compound  symmetry  system  theory  electron work function [eV]
HfNb11 (010) surface  #65  t_film = 7.0 Å  r2SCAN  4.69
Ru2Co  P-3m1  (0001) surface, 6.3 Å film  LDA  5.59
PtSbSe (11-20) surface  #156  t_film = 3.9 Å  BEEF-vdW  4.93
full-Heusler MnCo2Al (110) surface  -  t_film = 4.0 Å  LDA  4.66
WAlN2 (11-20) surface  #156  t_film = 7.5 Å  optB88-vdW  4.02
MgTiCuIn (110) surface  #99  t_film = 10.7 Å  r²SCAN+rVV10  4.13
ZrCr6Ge6 (10-11) surface  #191  t_film = 11.5 Å  MS-PBEl  4.48
Mn3Sb  -  (111) thin film, t ≈ 9 Å, outermost Mn atoms replaced with Rh  LDA  4.71